Calculated properties

We ran HSE06 on TlYOSe (P4/nmm) and found that its calculated minimum direct band gap is 1.62 eV, its calculated energy gap including spin-orbit interaction is 1.01 eV and its calculated SOC-corrected minimum direct gap is 1.48 eV. We ran r2SCAN+rVV10 on FrAmSe2 (R-3m) and found that its shortest Am–Se distance is 2.94 Å and its shortest Fr–Se distance is 3.67 Å. When NaCa$_{2}$InCl$_{8}$ (P2/m) is calculated with r2SCAN+rVV10, the average volume per atom is 26.1 Å^3/atom. When Ti$_{3}$Pt$_{4}$Bi$_{2}$Sb$_{2}$ (I$\bar{4}$2m) is calculated with HSE06, the calculated electronic band gap is 0.96 eV.